{"formula": "low-density amorphous structure of InGaZnO₄ at 5.24 grams per cubic centimetre", "case": "O atom (bonded to 2 In and 1 Zn at 1.95 to 2.13 Å), quenched structure 8, no defects", "xc": "r²SCAN", "remark": "such values missed their lab check; a learned potential made the glass", "C_Q(¹⁷O) [MHz]": 5.00, "quadrupole asymmetry parameter η": 0.62}